Within PET-OMat-S (machine-learned potential), ZnAg2GeS4 in I-4 (+0.75% equibiaxial strain in (001)) is found to have a strain energy of 0.444 meV/atom and a mean in-plane stress (negative in compression) of 0.431 GPa.